{"formula": "InN4TaZr", "sg": "Imma", "xc": "r2SCAN", "crystal density [g/cm³]": 7.96, "cohesive energy [eV atom⁻¹]": 6.13}